First-principles data

compound  space group  system  theory  remark  result
Cd2Zn3S4Se  R3m  -  PBEsol  doubtful  one-third of the trace of the high-frequency dielectric tensor 6.467; polarization-averaged long-wavelength refractive index 2.543
Ba2CsAsBr2  P-6m2  ε_biax = +0.75% in the (0001) plane  PBE  doubtful  one-third of the trace of the high-frequency dielectric tensor 4.759
magnesium silicon nitride  R3m  ε_biax = +1.5% in the (0001) plane  PBE  doubtful  one-third of the trace of the high-frequency dielectric tensor 4.909
cubic SrSnO3  Pm-3m  +1% uniaxial strain along [001]  PBEsol  -  one-third of the trace of the high-frequency dielectric tensor 4.565; polarization-averaged long-wavelength refractive index 2.137